crystal, space group, case, method, remark, result
monoclinic GeSi₁₃, "Cm, #8", -, LDA, -, hole mass (harmonic mean over directions) 0.216 m_e
orthorhombic CBrN, "Imm2, #44", -, r2SCAN+D3(BJ), -, hole mass (harmonic mean over directions) 1.486 m_e
rhombohedral caesium hexafluorobromate, "R3̄m, #166", -, GGA-PBEsol, doubtful, hole mass (harmonic mean over directions) 6.318 m_e
rhombohedral LiLa₂FeO₆, "R3̄, #148", uniaxial strain ε = -1.5% along [0001], r²SCAN, not the ground state, "hole mass (harmonic mean over directions) 1.325 m_e; largest spin moment on one atom 2.454 μB; energy relative to the unstrained cell 1.816 meV/atom; uniaxial stress, positive in tension -3.467 GPa"
orthorhombic La₄NiO₈, "Cmmm, #65", -, r2SCAN+rVV10, doubtful, hole mass (harmonic mean over directions) 3.001 m_e
ullmannite-type IrBiSe, -, -, r²SCAN, -, hole mass (harmonic mean over directions) 0.358 m_e
tetragonal Na₂TiWN₄, "I4̄, #82", -, MS-PBEl, doubtful, hole mass (harmonic mean over directions) 2.127 m_e
Mg2CdZnO4, P3m1, -, vdW-DF-cx, -, hole mass (harmonic mean over directions) 0.943 m_e
Ga2TeSe2, P1, -, AM05, -, hole mass (harmonic mean over directions) 0.333 m_e
trigonal YGaN₂, "P3̄m1, #164", -, r²SCAN, -, hole mass (harmonic mean over directions) 0.487 m_e; median energy of the optical transitions 5.338 eV
tetragonal Zn₂HgS₂Te, "I4̄m2, #119", at 3 GPa, GGA-PBEsol, -, hole mass (harmonic mean over directions) 0.159 m_e
CdMg7S6Se2, P3m1, -, GGA-PBEsol, -, hole mass (harmonic mean over directions) 0.631 m_e; shear modulus (Hill average) 17.08 GPa; Young's modulus (Hill average) 46.50 GPa; elastic constant C11 80.38 GPa; elastic constant C12 48.08 GPa
tetragonal Li₅PTe, "P4/mmm, #123", -, vdW-DF3-opt2, -, hole mass (harmonic mean over directions) 0.484 m_e
monoclinic MgIn₂Se₂Te₂, "C2, #5", -, TASK, doubtful, hole mass (harmonic mean over directions) 0.406 m_e
tetragonal Ba₂Sr₂Se₃Te, "I4/mmm, #139", at 8 GPa, r²SCAN, doubtful, hole mass (harmonic mean over directions) 0.388 m_e
MgAlInPbO6, R3, -, GGA-PBEsol, doubtful, hole mass (harmonic mean over directions) 1.913 m_e